amorphous SiO2 with 4.1 OH per nm², reaction O-[C3H9Si]* + HfCp2Cl2 → O-Hf(C5H5)2Cl* + [C3H9Si]Cl (HfCp2Cl2 = dichlorobis(cyclopentadienyl)hafnium) at a full inhibitor layer of (dimethylamino)trimethylsilane (bound by SiMe3(NMe2) + H* → SiC3H9* + C2H7N; 2.8 per nm²), 1.45 nm² cell, gas at 10 Pa | transition-state theory on optB88-vdW//r2SCAN+rVV10 (remark: not checked against measurements; a higher saddle may lie on the way; one patch of a glass that a learned potential made; the slab has a lower form; with estimated vibrations) | log10 of the net rate per site in s⁻¹, ignoring competing reactions (150 °C): -25.5 | log10 of the net rate per site in s⁻¹, ignoring competing reactions (250 °C): -21.3 | log10 of the net rate per site in s⁻¹, ignoring competing reactions (350 °C): -18.4
a-HfO$_2$ with a surface OH coverage of 6.7 per nm², reaction O-H* + SnCl4 → O-SnCl3* + HCl, 1.19 nm² periodic slab, gas held at 10 Pa | transition-state theory on HSE06-D3(BJ)//r2SCAN+rVV10 (remark: r2SCAN+rVV10 missed its lab check on sticking probabilities; a lower path may exist; one patch of a glass that a learned potential made; the saddle may be that of another motion) | log10 of the net rate per site in s⁻¹, ignoring competing reactions (150 °C): -3.9 | log10 of the net rate per site in s⁻¹, ignoring competing reactions (250 °C): -0.6 | log10 of the net rate per site in s⁻¹, ignoring competing reactions (350 °C): 1.7 | log10 of the net rate per site in s⁻¹, ignoring competing reactions (450 °C): 3.3
a-Al$_2$O$_3$ with a surface OH coverage of 7.2 per nm², reaction [C2H3O2]* + Mo(cht)(CO)3 → [C2H3O2]Mo(cht)(CO)2* + CO (Mo(cht)(CO)3 = tricarbonyl(cycloheptatriene)molybdenum) at a full inhibitor layer of acetic acid (bound by AcOH + OH* → C2H3O2* + H2O; 5.4 per nm²), less one molecule per cell,, 1.11 nm² periodic slab, gas held at 10 Pa | transition-state theory on optB88-vdW//r2SCAN+rVV10 (remark: not checked against measurements; from a constrained structure, not a true saddle; one patch of a glass that a learned potential made; the reference layer relaxed to a lower form; the slab has a lower form; with estimated vibrations) | log10 of the net rate per site in s⁻¹, ignoring competing reactions (150 °C): -11.7 | log10 of the net rate per site in s⁻¹, ignoring competing reactions (250 °C): -9.9 | log10 of the net rate per site in s⁻¹, ignoring competing reactions (350 °C): -8.6
beta-Si$_3$N$_4$ (0001) with 6.0 OH and 6.0 NH groups per nm², reaction O-H* + RuCp2 → O-Ru(C5H5)* + CpH (RuCp2 = bis(cyclopentadienyl)ruthenium), 1.50 nm² periodic slab, gas held at 10 Pa | transition-state theory on HSE06-D3(BJ)//r2SCAN+rVV10 (remark: r2SCAN+rVV10 missed its lab check on sticking probabilities; the slab has a lower form) | log10 of the net rate per site in s⁻¹, ignoring competing reactions (150 °C): -19.7 | log10 of the net rate per site in s⁻¹, ignoring competing reactions (250 °C): -14.9 | log10 of the net rate per site in s⁻¹, ignoring competing reactions (350 °C): -11.8 | log10 of the net rate per site in s⁻¹, ignoring competing reactions (450 °C): -9.8
bare W(110) surface, reaction MoO2Cl2 → MoO2Cl* + Cl* at a full inhibitor layer of bis(dimethylamino)dimethylsilane (bound by SiMe2(NMe2)2 → SiC4H12N* + C2H6N*; 1.3 per nm²), 1.48 nm² periodic slab, gas held at 10 Pa | transition-state theory on r2SCAN+rVV10 (remark: not checked against measurements; an upper limit; other bonds change too; with estimated vibrations) | log10 of the net rate per site in s⁻¹, ignoring competing reactions (250 °C): 4.2 | log10 of the net rate per site in s⁻¹, ignoring competing reactions (400 °C): 4.2 | log10 of the net rate per site in s⁻¹, ignoring competing reactions (550 °C): 4.1
bare Ru(0001), reaction Hf(OtBu)4 → C16H35HfO4* + H* (by C-H scission; Hf(OtBu)4 = tetrakis(tert-butoxo)hafnium) at a full inhibitor layer of bis(dimethylamino)dimethylsilane (bound by SiMe2(NMe2)2 → SiC6H17N2* + ½ H2; 1.9 per nm²), 1.57 nm² cell, gas at 10 Pa | transition-state theory on r2SCAN+rVV10 (remark: not checked against measurements; assumes that the H is carried off; the inhibitors move aside, over an unknown barrier; with estimated vibrations) | log10 of the net rate per site in s⁻¹, ignoring competing reactions (150 °C): -16.9 | log10 of the net rate per site in s⁻¹, ignoring competing reactions (250 °C): -14.8 | log10 of the net rate per site in s⁻¹, ignoring competing reactions (350 °C): -13.3
bare Mo(110) surface, reaction MeSH → SMe* + H* (by S-H scission; MeSH = methanethiol), 1.12 nm² periodic slab, gas held at 10 Pa | transition-state theory on optB88-vdW//r2SCAN+rVV10 (remark: r2SCAN+rVV10 missed its lab check on sticking probabilities; with estimated vibrations) | log10 of the net rate per site in s⁻¹, ignoring competing reactions (150 °C): 4.6 | log10 of the net rate per site in s⁻¹, ignoring competing reactions (250 °C): 4.5 | log10 of the net rate per site in s⁻¹, ignoring competing reactions (350 °C): 4.5 | log10 of the net rate per site in s⁻¹, ignoring competing reactions (450 °C): 4.5